Simulation summary

r²SCAN gives monoclinic NbCaO2F3 (Cc) a density of 3.52 g/cm³ and a cohesive energy of 5.96 eV/atom.
GW (G₀W₀@r2SCAN) predicts that orthorhombic Rh2CaO4 (Pnma) has a calculated band gap of 2.24 eV.
GGA-PBEsol gives orthorhombic Al4Ga (Cmcm) a rise of pressure for each kelvin at fixed volume and 300 K by PBEsol of 5.07 MPa/K.
r²SCAN gives orthorhombic Rb2N3Br (Pmc2_1) a density of 3.31 g/cm³, an energy above competing phases of 21 meV/atom and a cohesive energy of 3.63 eV/atom.